Simulation summary

Calculations on CH₂C(O)CHCCH* dissociation to CH₂CCHCCH* + O* at the (110) surface of molybdenum with harmonic transition-state theory on rev-vdW-DF2 (remark: this method missed its lab check on barriers) yield a log10 k_f(200 °C) in s⁻¹ of 6.0, a log10 k_f(300 °C) in s⁻¹ of 7.3, a log10 k_f(400 °C) in s⁻¹ of 8.2 and a log10 k_b (s⁻¹ per site, unit coverages) at 300 °C of -5.7.

Calculations on the reaction HF* → F* + H* on Ni/Si-terminated NiSi(010) (axes b < a < c) with harmonic transition-state theory on optB88-vdW//rev-vdW-DF2 (remark: the same calculation in rev-vdW-DF2 missed its lab check on barriers; the saddle is mainly another motion than the bond's breaking) yield a log10 k_f(200 °C) in s⁻¹ of 11.0, a log10 k_f(300 °C) in s⁻¹ of 11.1, a log10 k_f(400 °C) in s⁻¹ of 11.2, a log10 k_b (s⁻¹ per site, unit coverages) at 300 °C of -3.9 and a common logarithm of the reaction probability per molecule striking the surface from the gas at 300 °C of -0.9.

Calculations on the reaction WF2* + H* → WF* + HF* on W(110) with harmonic transition-state theory on rev-vdW-DF2 (remark: this method missed its lab check on barriers; only an estimate, as no saddle converged) yield a lg(k_f/s⁻¹) at 200 °C, site-normalised, unit coverages of -6.7, a lg(k_f/s⁻¹) at 300 °C, site-normalised, unit coverages of -3.1, a lg(k_f/s⁻¹) at 400 °C, site-normalised, unit coverages of -0.5 and a log10 k_b (s⁻¹ per site, unit coverages) at 300 °C of 11.4.

Calculations on the reaction Ru(dmbd)(CO)* → Ru(dmbd)* + CO* on Ru/Si-terminated CsCl-type RuSi(110) (dmbd: 2,3-dimethylbutadiene) with harmonic transition-state theory on optB88-vdW//rev-vdW-DF2 (remark: the same calculation in rev-vdW-DF2 missed its lab check on barriers) yield a log10 k_f(200 °C) in s⁻¹ of 6.8, a log10 k_f(300 °C) in s⁻¹ of 7.8, a log10 k_f(400 °C) in s⁻¹ of 8.6 and a log10 k_b (s⁻¹ per site, unit coverages) at 300 °C of 8.0.

Calculations on the reaction C6H6* → CHCHCHCHCHCH* on Al-terminated γ-TiAl(110) with harmonic transition-state theory on rev-vdW-DF2 (remark: this method missed its lab check on barriers) yield a log10 k_f(200 °C) in s⁻¹ of -1.2, a log10 k_f(300 °C) in s⁻¹ of 0.8, a log10 k_f(400 °C) in s⁻¹ of 2.3, a log10 k_b(300 °C) in s⁻¹, backward reaction of 4.5 and a common logarithm of the reaction probability per molecule striking the surface from the gas at 300 °C of -10.4.

Calculations on the reaction SiFI* → SiF* + I* on Si-terminated IrSi(011) (axes b < a < c) with harmonic transition-state theory on r²SCAN+rVV10//rev-vdW-DF2 (remark: the same calculation in rev-vdW-DF2 missed its lab check on barriers; the saddle has no imaginary mode on a rigid slab) yield a log10 k_f(200 °C) in s⁻¹ of 6.8, a log10 k_f(300 °C) in s⁻¹ of 7.7, a log10 k_f(400 °C) in s⁻¹ of 8.4 and a log10 k_b (s⁻¹ per site, unit coverages) at 300 °C of 8.6.

Calculations on the surface dissociation step CCHCHCHC* + * → CCHCHCC* + H* on Al/Ir-terminated IrAl(110) with harmonic transition-state theory on rev-vdW-DF2 (remark: this method missed its lab check on barriers) yield a log10 k_f(200 °C) in s⁻¹ of -6.2, a log10 k_f(300 °C) in s⁻¹ of -2.8, a log10 k_f(400 °C) in s⁻¹ of -0.4 and a log10 k_b (s⁻¹ per site, unit coverages) at 300 °C of 1.3.

Calculations on CH₂CHCH₂* dissociation to CH₂CHCH* + H* at the (111) surface of rhodium with harmonic transition-state theory on rev-vdW-DF2 (remark: this method missed its lab check on barriers) yield a log10 k_f(200 °C) in s⁻¹ of 8.2, a log10 k_f(300 °C) in s⁻¹ of 9.0, a log10 k_f(400 °C) in s⁻¹ of 9.5 and a log10 k_b (s⁻¹ per site, unit coverages) at 300 °C of 8.8.

Calculations on the reaction RuCp2* → Ru(Cp)* + (Cp)* on Ru(0001) precovered with 1.9 (Cp) per nm² (1.59 nm² cell) with harmonic transition-state theory on r²SCAN+rVV10//rev-vdW-DF2 (remark: the same calculation in rev-vdW-DF2 missed its lab check on clean surfaces' barriers; DFT didn't follow the whole path; may be too fast, as any rise to the separated fragments isn't counted) yield a log10 k_f(200 °C) in s⁻¹ of 0.2, a log10 k_f(300 °C) in s⁻¹ of 2.4, a log10 k_f(400 °C) in s⁻¹ of 3.9 and a log10 of the reactive sticking coefficient at 300 °C, neglecting site blocking by the layer of -7.8.

Calculations on the reaction H2* → 2 H* on Si-terminated TaSi2(10-12) with harmonic transition-state theory on RPBE//rev-vdW-DF2 (remark: DFT didn't follow the whole path) yield a log10 k_f(200 °C) in s⁻¹ of 2.4, a log10 k_f(300 °C) in s⁻¹ of 3.7, a log10 k_f(400 °C) in s⁻¹ of 4.6, a log10 k_b (s⁻¹ per site, unit coverages) at 300 °C of 3.6 and a common logarithm of the reaction probability per molecule striking the surface from the gas at 300 °C of -8.1.

Calculations on the reaction CF3C(O)2CHC(CF3)O* → hfac* + O* on Ir(111) (hfac: hexafluoroacetylacetonate) with harmonic transition-state theory on rev-vdW-DF2 (remark: this method missed its lab check on barriers) yield a log10 k_f(200 °C) in s⁻¹ of 6.0, a log10 k_f(300 °C) in s⁻¹ of 7.2, a log10 k_f(400 °C) in s⁻¹ of 8.1 and a log10 k_b (s⁻¹ per site, unit coverages) at 300 °C of 5.2.

Calculations on the reaction SiH3SiH2SiH2* → SiH3SiH2* + SiH2* on Si-terminated Mo5Si3(110) with harmonic transition-state theory on optB88-vdW//rev-vdW-DF2 (remark: the same calculation in rev-vdW-DF2 missed its lab check on barriers; a bond is so stretched that an adsorbate may be little more than its pieces) yield a log10 k_f(200 °C) in s⁻¹ of 8.2, a log10 k_f(300 °C) in s⁻¹ of 9.0 and a log10 k_f(400 °C) in s⁻¹ of 9.6.

With harmonic transition-state theory on optB88-vdW//rev-vdW-DF2, we obtain for SiHI* dissociation to SiI* + H* at the (111) surface of copper (remark: the same calculation in rev-vdW-DF2 missed its lab check on barriers) a log10 k_f(200 °C) in s⁻¹ of 8.4, a log10 k_f(300 °C) in s⁻¹ of 9.2, a log10 k_f(400 °C) in s⁻¹ of 9.7 and a log10 k_b (s⁻¹ per site, unit coverages) at 300 °C of 10.5.

With harmonic transition-state theory on RPBE//rev-vdW-DF2, we obtain for the reaction SiClN(CH3)2* → SiN(CH3)2* + Cl* on Si-terminated C54-TiSi2(111) a log10 k_f(200 °C) in s⁻¹ of 9.4, a log10 k_f(300 °C) in s⁻¹ of 10.2, a log10 k_f(400 °C) in s⁻¹ of 10.8 and a log10 k_b (s⁻¹ per site, unit coverages) at 300 °C of 11.9.

With harmonic transition-state theory on r²SCAN+rVV10//rev-vdW-DF2, we obtain for the reaction Al(C2H5)(Cp)* → Al(Cp)* + C2H5* on Al-terminated RuAl(100) (remark: the same calculation in rev-vdW-DF2 missed its lab check on barriers) a log10 k_f(200 °C) in s⁻¹ of 5.2, a log10 k_f(300 °C) in s⁻¹ of 6.8, a log10 k_f(400 °C) in s⁻¹ of 8.0 and a log10 k_b (s⁻¹ per site, unit coverages) at 300 °C of 10.7.

With harmonic transition-state theory on r²SCAN+rVV10//rev-vdW-DF2, we obtain for the reaction Si2* → 2 Si* on Al-terminated θ-CuAl2(001) (remark: the same calculation in rev-vdW-DF2 missed its lab check on barriers; an earlier saddle may be higher; no saddle was found on the path) a log10 k_f(200 °C) in s⁻¹ of 10.4, a log10 k_f(300 °C) in s⁻¹ of 11.0, a log10 k_f(400 °C) in s⁻¹ of 11.5 and a log10 k_b (s⁻¹ per site, unit coverages) at 300 °C of 5.3.

Calculations on the reaction NiCl* + H* → Ni* + HCl* on Ni-terminated δ-Ni2Si(100) (axes b < a < c) with harmonic transition-state theory on rev-vdW-DF2 (remark: this method missed its lab check on barriers; the saddle is mainly another motion than the bond's breaking) yield a lg(k_f/s⁻¹) at 200 °C, site-normalised, unit coverages of 0.2, a lg(k_f/s⁻¹) at 300 °C, site-normalised, unit coverages of 2.6, a lg(k_f/s⁻¹) at 400 °C, site-normalised, unit coverages of 4.3 and a log10 k_b (s⁻¹ per site, unit coverages) at 300 °C of 12.1.

With harmonic transition-state theory on r²SCAN+rVV10//rev-vdW-DF2, we obtain for the reaction NO* → N* + O* on Mo/N-terminated β-Mo2N(001) (remark: the same calculation in rev-vdW-DF2 missed its lab check on barriers) a log10 k_f(200 °C) in s⁻¹ of 9.5, a log10 k_f(300 °C) in s⁻¹ of 10.2, a log10 k_f(400 °C) in s⁻¹ of 10.6 and a log10 k_b (s⁻¹ per site, unit coverages) at 300 °C of -6.7.

Calculations on CHNHCHC* dissociation to CCHNHC* + H* at the (111) surface of nickel with harmonic transition-state theory on RPBE//rev-vdW-DF2 yield a log10 k_f(200 °C) in s⁻¹ of 9.7, a log10 k_f(300 °C) in s⁻¹ of 10.3, a log10 k_f(400 °C) in s⁻¹ of 10.8 and a log10 k_b (s⁻¹ per site, unit coverages) at 300 °C of 7.1.

Calculations on the dissociation of SiHCH₃* into SiCH₃* and H* on the Si-terminated TiSi(210) surface (lattice parameters b < c < a) with harmonic transition-state theory on r²SCAN+rVV10//rev-vdW-DF2 (remark: the same calculation in rev-vdW-DF2 missed its lab check on barriers) yield a log10 k_f(200 °C) in s⁻¹ of 7.4, a log10 k_f(300 °C) in s⁻¹ of 8.5, a log10 k_f(400 °C) in s⁻¹ of 9.3 and a log10 k_b (s⁻¹ per site, unit coverages) at 300 °C of 12.4.

Calculations on Al(CH₂CHCH₂)(C₂H₅)* → Al(CH₂CHCH₂)* + C₂H₅* on Al/Co-terminated CoAl(110) with harmonic transition-state theory on RPBE//rev-vdW-DF2 yield a log10 k_f(200 °C) in s⁻¹ of -0.3, a log10 k_f(300 °C) in s⁻¹ of 1.9, a log10 k_f(400 °C) in s⁻¹ of 3.4 and a log10 k_b (s⁻¹ per site, unit coverages) at 300 °C of 6.5.

With harmonic transition-state theory on RPBE//rev-vdW-DF2, we obtain for SiCl₃I(ads) → SiCl₂I(ads) + Cl(ads) on Si-terminated NbSi₂(101̄2) (remark: further bonds break past the saddle; the reactant is unbound in this method, so this means little) a log10 k_f(200 °C) in s⁻¹ of 6.2, a log10 k_f(300 °C) in s⁻¹ of 7.4 and a log10 k_f(400 °C) in s⁻¹ of 8.3.

With harmonic transition-state theory on r²SCAN+rVV10//rev-vdW-DF2, we obtain for the Langmuir–Hinshelwood reaction between NH₃* and Cl* giving NH₂* and HCl* on Si-terminated HfSi(210) (axis convention b < c < a) (remark: the same calculation in rev-vdW-DF2 missed its lab check on barriers; freeing the products takes more than this barrier; a reactant or product has no intact minimum) a lg(k_f/s⁻¹) at 200 °C, site-normalised, unit coverages of -8.2, a lg(k_f/s⁻¹) at 300 °C, site-normalised, unit coverages of -4.4 and a lg(k_f/s⁻¹) at 400 °C, site-normalised, unit coverages of -1.6.

With harmonic transition-state theory on RPBE//rev-vdW-DF2, we obtain for Al(CH₃)Cl* → AlCl* + CH₃* on Al/Rh-terminated RhAl(110) a log10 k_f(200 °C) in s⁻¹ of 6.4, a log10 k_f(300 °C) in s⁻¹ of 7.4, a log10 k_f(400 °C) in s⁻¹ of 8.0 and a log10 k_b (s⁻¹ per site, unit coverages) at 300 °C of 9.3.

With harmonic transition-state theory on rev-vdW-DF2, we obtain for CHCHCHCCH* → CHCHCH* + CHC* on Hf/N-terminated HfN(100) (remark: this method missed its lab check on barriers; the program warned about an electronic state) a log10 k_f(200 °C) in s⁻¹ of 3.5, a log10 k_f(300 °C) in s⁻¹ of 5.0, a log10 k_f(400 °C) in s⁻¹ of 6.1 and a log10 k_b (s⁻¹ per site, unit coverages) at 300 °C of 8.8.

With harmonic transition-state theory on rev-vdW-DF2, we obtain for CH₂* dissociation to CH* + H* at the (0001) surface of cobalt (remark: this method missed its lab check on barriers) a log10 k_f(200 °C) in s⁻¹ of 11.6, a log10 k_f(300 °C) in s⁻¹ of 11.9, a log10 k_f(400 °C) in s⁻¹ of 12.1 and a log10 k_b (s⁻¹ per site, unit coverages) at 300 °C of 8.4.

Calculations on the reaction Co(cyclo[CCHCHCHCH])* → Co* + cyclo[CCHCHCHCH]* on Co/Si-terminated CoSi(100) precovered with 15.4 Si per nm² (1.17 nm² cell) with harmonic transition-state theory on RPBE//rev-vdW-DF2 (remark: the surface itself rearranges; the barrier may be too high, as the path starts above the reactants' lowest state; the saddle has no imaginary mode on a rigid slab) yield a log10 k_f(200 °C) in s⁻¹ of -8.1, a log10 k_f(300 °C) in s⁻¹ of -4.5 and a log10 k_f(400 °C) in s⁻¹ of -2.0.

Calculations on the surface dissociation step TiH(NH)F* + * → TiH(NH)* + F* on N/Ti-terminated TiN(100) with harmonic transition-state theory on RPBE//rev-vdW-DF2 yield a log10 k_f(200 °C) in s⁻¹ of -6.5, a log10 k_f(300 °C) in s⁻¹ of -3.1, a log10 k_f(400 °C) in s⁻¹ of -0.8 and a log10 k_b (s⁻¹ per site, unit coverages) at 300 °C of 6.8.

With harmonic transition-state theory on r²SCAN+rVV10//rev-vdW-DF2, we obtain for CH₃Cl(ads) → CH₃(ads) + Cl(ads) on Si-terminated NiSi₂(111) (remark: the same calculation in rev-vdW-DF2 missed its lab check on barriers) a log10 k_f(200 °C) in s⁻¹ of 3.0, a log10 k_f(300 °C) in s⁻¹ of 4.5, a log10 k_f(400 °C) in s⁻¹ of 5.6, a log10 k_b (s⁻¹ per site, unit coverages) at 300 °C of -15.7 and a common logarithm of the reaction probability per molecule striking the surface from the gas at 300 °C of -7.7.

Calculations on Sc(C₂H₅)Br₂* → ScBr₂* + C₂H₅* on Al/Sc-terminated Al₃Sc(111) with harmonic transition-state theory on r²SCAN+rVV10//rev-vdW-DF2 (remark: the same calculation in rev-vdW-DF2 missed its lab check on barriers) yield a log10 k_f(200 °C) in s⁻¹ of 6.7, a log10 k_f(300 °C) in s⁻¹ of 7.8, a log10 k_f(400 °C) in s⁻¹ of 8.5 and a log10 k_b (s⁻¹ per site, unit coverages) at 300 °C of 9.1.

With harmonic transition-state theory on r²SCAN+rVV10//rev-vdW-DF2, we obtain for the reaction CH3C* → CH3* + C* on Al-terminated Al3Ta(110) (remark: the same calculation in rev-vdW-DF2 missed its lab check on barriers) a log10 k_f(200 °C) in s⁻¹ of -7.9, a log10 k_f(300 °C) in s⁻¹ of -4.2 and a log10 k_f(400 °C) in s⁻¹ of -1.6.